Simulation summary

CdPb3SSe3 in Imm2, #44 by DFT (LDA) => hole effective mass m_h* harmonically averaged over directions 0.221 m0
AlGa6P3As4 in R3m, #160 by DFT (r2SCAN) => hole effective mass m_h* harmonically averaged over directions 0.210 m0
AlIn5P6 in P3m1, #156 by DFT (LDA) => hole effective mass m_h* harmonically averaged over directions 0.199 m0
CaZn4Te5 in I-4m2 by DFT (PBEsol) => hole effective mass m_h* harmonically averaged over directions 0.574 m0
Ti4Ni3PtGe4 in P-43m by DFT (PBEsol) => hole effective mass m_h* harmonically averaged over directions 0.787 m0, polycrystalline shear modulus in the Voigt-Reuss-Hill approximation 81.10 GPa, Hill-averaged Young's modulus 208.3 GPa, ω_max(Γ) of the simulation cell 311.5 cm^-1, enthalpy of mixing ΔH_mix from the F-43m end members TiPtGe and TiNiGe 18.04 meV per atom, polycrystalline Poisson's ratio ν (Hill average) 0.284
HgSr3F8 in Pm-3m, #221 by TASK => hole effective mass m_h* harmonically averaged over directions 3.514 m0
BiCsSTe in R3m, #160 by GAM (remark: doubtful) => hole effective mass m_h* harmonically averaged over directions 0.840 m0
SnMg4Ge3N8 in P1, #1 by DFT (r2SCAN) => hole effective mass m_h* harmonically averaged over directions 0.621 m0, ω_max(Γ) of the simulation cell 765.9 cm^-1, enthalpy of mixing ΔH_mix from the Pna21 end members MgGeN2 and MgSnN2 11.08 meV per atom